First-principles data

formula; system; theory; remark; local s spin magnetization inside the PAW sphere [electrons]; α minus β p-electron population in the atom's PAW sphere [electrons]; spin-up minus spin-down d occupation in the atom's PAW sphere [electrons]
amorphous In-Ga-Zn oxide (In:Ga:Zn = 1:1:2); "In atom (neighbours O at 2.16, 2.19, 2.21, 2.21, 2.25 and 2.31 Å; nearest metal Zn at 3.04 Å; 4.95 Å from the defect) at an O vacancy holding one H (charge 0; as H on metal; the missing O was bonded to 1 In and 3 Zn; nearest metals Zn at 1.7 Å, In at 1.9 Å, Zn at 2.1 Å, Zn at 2.6 Å and Zn at 3.5 Å)"; DFT (r2SCAN); "a learned potential made the glass; it may ionize in a larger cell; this form is never the stable one in HSE06"; 0.006; 0.002; 0.001